First-principles data

When the reaction Si-O + H2S → Si-SH + H-O of one molecule with one Si-O bond in a-SiOC (9 at.% C, H-free, Si42C10O64 supercell) (at one 1.67 Å bond picked for a low transition state and for a low product, with the attacked Si bonded to 4 O, and the leaving O to 2 Si at an angle of 133° to the bond, at the transition state) is calculated with r2SCAN+rVV10 (remark: the glass is a bond-switching model), the Bader effective charge of the Si being attacked is 3.13 e, the Bader charge on the leaving O atom is -1.50 e, the partial charge (Bader) on the molecule's S is -0.33 e and the partial charge (Bader) on the transferred H is 0.40 e. When the reaction Si-CH3 + HBr → Si-Br + CH4 of one molecule with one Si-CH3 bond in amorphous hydrogenated silicon carbide (a-SiC:H) containing 42 at.% hydrogen (Si40C44H60 model) (at one 1.88 Å bond picked for a low transition state, with the attacked Si bonded to 4 C, and the leaving C to 3 H and 1 Si at angles of 106°, 108° and 120° to the bond, before the molecule comes) is calculated with r2SCAN+rVV10 (remark: the glass is a bond-switching model), the Bader effective charge of the Si being attacked is 2.78 e and the Bader charge on the leaving C atom is -0.73 e.